{"compound": "amorphous SiO2 layer between (001)-oriented TaN electrodes with an additional 4.0 oxygen atoms per square nanometre", "system": "Ta atom (bonded to 2 O at 1.93 to 2.30 Å and 4 N at 2.13 to 2.31 Å; bonded to the added O; in the electrode's outer plane) at O on N's site (in the electrode's outer plane) in a stack", "method": "PBEsol ΔSCF on r²SCAN geometries", "remark": "atoms' shifts narrowly missed their lab check; one small model of the interface", "ΔBE (Ta 4f, Fermi-referenced solid minus vacuum-referenced TaF5 gas) [eV]": -10.85, "Ta 4f core-level shift relative to the mean binding energy inside the defect-free electrode [eV]": 0.50, "Ta 4f initial-state shift with respect to the average binding energy in the electrode interior of the defect-free stack [eV]": 0.51, "final-state (FS) part of the tantalum 4f photoemission shift from the average line inside the electrode before the defect is introduced [eV]": -0.01}